Computed values

* Ba5NbN4F2 (space group Amm2): r²SCAN near-Fermi-level density of states (DOS, window half-width ≈ 0.4 eV) 0.194 states/eV per atom
* InAl5P4Sb2 (space group P3m1), Sn substituting for Al (site 1 of 5), 1 in 15: MS1 near-Fermi-level density of states (DOS, window half-width ≈ 0.4 eV) 0.100 states/eV per atom
* Mg5Ta3N8 (space group R-3m), neutral Mg-on-Ta antisite defect, 32-atom cell: r²SCAN near-Fermi-level density of states (DOS, window half-width ≈ 0.4 eV) 0.179 states/eV per atom
* Mg4Ni5Sn6 (space group Cm), neutral missing Mg atom (site 4 of 4), 45-atom cell: HSE06 near-Fermi-level density of states (DOS, window half-width ≈ 0.4 eV) 0.375 states/eV per atom
* D022 NbPd3, Ge substituting for Pd (site 1 of 2), 16.7% Ge: PBEsol+SOC near-Fermi-level density of states (DOS, window half-width ≈ 0.4 eV) 0.631 states/eV per atom
* Ti3Pd5 (space group P4/mmm), Li substituting for Ti (next to 9 Pd and 5 Ti), 1 in 12: r²SCAN near-Fermi-level density of states (DOS, window half-width ≈ 0.4 eV) 0.639 states/eV per atom
* ScAgGa (space group P-6m2), neutral interstitial H, 36-atom cell: LDA near-Fermi-level density of states (DOS, window half-width ≈ 0.4 eV) 0.600 states/eV per atom
* La8GeSe7 (space group I4/mmm), neutral La vacancy (site 3 of 3), 32-atom cell: r²SCAN near-Fermi-level density of states (DOS, window half-width ≈ 0.4 eV) 0.469 states/eV per atom
* TiPtS3Te (space group P3m1), As substituting for S (site 3 of 3), 16.7% As: r²SCAN+D3(BJ) near-Fermi-level density of states (DOS, window half-width ≈ 0.4 eV) 0.457 states/eV per atom
* La2Au3Zn6 (space group P31m): WC near-Fermi-level density of states (DOS, window half-width ≈ 0.4 eV) 0.593 states/eV per atom
* Sr3MgN (space group R-3m): r²SCAN-L near-Fermi-level density of states (DOS, window half-width ≈ 0.4 eV) 0.814 states/eV per atom
* TaW2 (space group I4/mmm), vanadium substituting for W, 1 in 18: r²SCAN near-Fermi-level density of states (DOS, window half-width ≈ 0.4 eV) 0.527 states/eV per atom
* Ti3Fe3AsP2 (space group P-62m): mBEEF near-Fermi-level density of states (DOS, window half-width ≈ 0.4 eV) 0.598 states/eV per atom, ΔE_mix vs. P-62m TiFeP and P-62m TiFeAs 1.134 meV/atom
* Ti3MoCo2 (space group P4/mmm): LDA near-Fermi-level density of states (DOS, window half-width ≈ 0.4 eV) 0.960 states/eV per atom
* cubic CaMn7O12, F substituting for O, 8.33% F: r²SCAN (remark: not the ground state) near-Fermi-level density of states (DOS, window half-width ≈ 0.4 eV) 0.159 states/eV per atom, degree of spin polarisation around EF 99.86 %, net spin magnetic moment per cell 28 Bohr magnetons, maximum local spin moment 3.594 Bohr magnetons
* Mo12PtGe3 (space group Pmmm): HSE06 near-Fermi-level density of states (DOS, window half-width ≈ 0.4 eV) 0.414 states/eV per atom
* Ti2TaNbC4 (space group R-3m): r²SCAN near-Fermi-level density of states (DOS, window half-width ≈ 0.4 eV) 0.287 states/eV per atom
* GaAl2N2As (space group P3m1), neutral N vacancy (site 1 of 4), 48-atom cell: HISS near-Fermi-level density of states (DOS, window half-width ≈ 0.4 eV) 0.090 states/eV per atom
* HfMnPd6 (space group P63/mmc), Co substituting for Mn, 1 in 4: r²SCAN near-Fermi-level density of states (DOS, window half-width ≈ 0.4 eV) 0.674 states/eV per atom, degree of spin polarisation around EF -5.51 %, net spin magnetic moment per cell 15.22 Bohr magnetons, maximum local spin moment 4.301 Bohr magnetons
* MgSc2CSb (space group P4/mmm): WC near-Fermi-level density of states (DOS, window half-width ≈ 0.4 eV) 0.480 states/eV per atom
* SrAgIn (space group P31m), Au substituting for Ag (next to 3 In and 6 Sr), 1 in 9: PBEsol near-Fermi-level density of states (DOS, window half-width ≈ 0.4 eV) 0.583 states/eV per atom
* V5BGe3 (space group P63/mcm), Al substituting for B, 1 in 4: LDA near-Fermi-level density of states (DOS, window half-width ≈ 0.4 eV) 0.770 states/eV per atom
* Sc6SiS5 (space group C2/m): vdW-DF3-opt1 near-Fermi-level density of states (DOS, window half-width ≈ 0.4 eV) 0.449 states/eV per atom
* FeIr3Ag2Rh10 (space group Pmm2), far pair: LDA near-Fermi-level density of states (DOS, window half-width ≈ 0.4 eV) 1.338 states/eV per atom, degree of spin polarisation around EF -2.35 %, maximum local spin moment 2.912 Bohr magnetons